Computed values

When RhIrAl2 (space group P4/mmm, No. 123) is calculated with DFT-PBE, the ΔEf is -1.0 eV atom⁻¹.

When HfNbTi2Si4 (space group Pmmm, No. 47) is calculated with DFT-PBE (remark: doubtful: it includes the strain energy of another functional's geometry), the ΔEf is -0.4 eV atom⁻¹.

We ran MACE-MPA-0 (machine-learned potential) on ordered CoPtGe0.5Si1.5 (space group Pm, No. 6) and found that its ΔEf is -0.6 eV atom⁻¹.

We ran DFT-PBE on CuPt-type In0.5Al0.5P and found that its ΔEf is -0.4 eV atom⁻¹.

We ran DFT-PBE on LiNbS3 (space group P4mm, No. 99) (remark: doubtful: it relaxed to a cell whose proportions differ from the given one's by over 8%) and found that its ΔEf is -0.9 eV atom⁻¹.

We ran PET-MAD-S 1.6 (machine-learned potential) on InB2N3 (space group Cmcm, No. 63) (remark: doubtful: it includes the strain energy of another functional's geometry) and found that its ΔEf is -0.5 eV atom⁻¹.

When ordered TiS0.75Se0.75Te0.5 (space group Pm, No. 6) is calculated with PBE+D3(BJ), the ΔEf is -1.0 eV atom⁻¹.

We ran DFT-PBEsol on NiSn4 (space group Ccce, No. 68) and found that its ΔEf is -0.2 eV atom⁻¹.

We ran DFT-r2SCAN on ordered Al0.6Ga0.4As0.6Sb0.4 (space group R3m, No. 160) and found that its ΔEf is -0.4 eV atom⁻¹.

When Ga3P2As (space group Cm, No. 8) is calculated with MACE-MPA-0 (machine-learned potential), the ΔEf is -0.4 eV atom⁻¹.

We ran SevenNet-l3i5 (machine-learned potential) on Cu2NBr (space group P-4m2, No. 115) and found that its ΔEf is 0.3 eV atom⁻¹.

When CaHf4O8 (space group R-3m, No. 166) is calculated with DFT-PBEsol, the ΔEf is -3.2 eV atom⁻¹.

When PdNiB2 (space group Pmn21, No. 31) is calculated with DFT-PBE (remark: doubtful: it includes the strain energy of another functional's geometry), the ΔEf is -0.1 eV atom⁻¹.

We ran DFT-PBE on ZrVTi2Si4 (space group Pmm2) and found that its ΔEf is -0.5 eV atom⁻¹.

We ran DFT-PBEsol on Ca2ZrTiO6 (space group P4/mmm) and found that its ΔEf is -3.2 eV atom⁻¹.

We ran DFT (LDA) on ScInSnSiO7 (space group P1) and found that its ΔEf is -2.6 eV atom⁻¹.

When ordered Ga0.25Al0.75As (space group Cc, No. 9) is calculated with DFT-PBE (remark: doubtful: it includes the strain energy of another functional's geometry), the ΔEf is -0.5 eV atom⁻¹.

When Cd6Se3TeS2 (space group P2, No. 3) is calculated with DFT-PBE (remark: doubtful: it includes the strain energy of another functional's geometry), the ΔEf is -0.5 eV atom⁻¹.

We ran DFT-PBEsol on HfTa2N3 (space group P-3m1, No. 164) and found that its ΔEf is -1.3 eV atom⁻¹.

When RhCu3Al8 (space group C2, No. 5) is calculated with DFT (LDA), the ΔEf is -0.3 eV atom⁻¹.

We ran DFT (LDA) on ordered Hf0.6Zr0.4N (space group R-3m, No. 166) (remark: doubtful: it includes the strain energy of another functional's geometry) and found that its ΔEf is -2.4 eV atom⁻¹.

We ran MACE-MPA-0 (machine-learned potential) on KRu2S6 (space group Fd-3m) and found that its ΔEf is -0.2 eV atom⁻¹.

We ran DFT-PBE on Hf2ZrMoN4 (space group Pmm2, No. 25) and found that its ΔEf is -1.4 eV atom⁻¹.

We ran PET-OMat-S (machine-learned potential) on ZrTa3C4 (space group Pmm2, No. 25) and found that its ΔEf is -0.2 eV atom⁻¹.

We ran DFT-PBEsol on Al2Mo (space group Fm-3m, No. 225) and found that its ΔEf is 0.5 eV atom⁻¹.

We ran DFT-PBEsol on Co3Al4 (space group C2/m) and found that its ΔEf is -0.2 eV atom⁻¹.

We ran DFT-r2SCAN on Sc2YLuO6 (space group Pm) (remark: doubtful: it includes the strain energy of another functional's geometry) and found that its ΔEf is -3.9 eV atom⁻¹.

We ran DFT-PBEsol on PbZnSeTe (space group R3m, No. 160) and found that its ΔEf is -0.3 eV atom⁻¹.

When Tl2HgBiF6 (space group Fm-3m) is calculated with WC (remark: doubtful: it includes the strain energy of another functional's geometry), the ΔEf is -1.7 eV atom⁻¹.

When GeBi3SbTe7 (space group P3m1) is calculated with optB88-vdW (remark: doubtful: it includes the strain energy of another functional's geometry), the ΔEf is -0.2 eV atom⁻¹.

We ran PET-OMat-S (machine-learned potential) on GeSi4C (space group Imm2, No. 44) and found that its ΔEf is 0.3 eV atom⁻¹.

We ran PET-OMat-S (machine-learned potential) on LuAu2B2C (space group I4/mmm, No. 139) and found that its ΔEf is -0.1 eV atom⁻¹.